Calculated properties

CHGNet 0.3.0 (machine-learned potential) run on Co1 Ni1 Sn2 Sr1 (P4/nmm), +0.5% biaxial strain in the (001) plane finished: volume = 20.9 Å³ per atom